Computed values

crystal, space group, functional, remark, energy of mixing from CuAl2O4 and CuGa2O4 in the Fd-3m structure [meV/atom]
AlCuGaO4, Imma, r2SCAN+D3(BJ)-ATM, doubtful: the cell and its end members may not have kept one structure, -12.47